Simulation summary

r2SCAN predicts that the (010) surface of Ga3Al2N2Sb3 (Cm) (3.8 Å film) has a theoretical minimum direct band gap of 1.841 eV.